First-principles data

- perovskite SrTiO3 with 1 Zn for Sr in 4 formula units, stress-free, space group Pm, pseudocubic axes a ≤ b ≤ c: DFT (PBEsol) (remark: the same calculation in r2SCAN+rVV10 missed its lab check; the cell is polar, so this may be a frozen ferroelectric's response; omits the quantum motion that keeps real SrTiO3 non-polar) frequency of the a-polarised soft phonon 106 1/cm, b-axis soft-mode frequency 99 1/cm, soft-mode frequency along the c axis 175 1/cm, soft-mode fraction of the ionic dielectric constant along a 0.14, soft-mode share of the b-axis lattice permittivity 0.32, fractional soft-mode contribution to ε_ion along c 0.21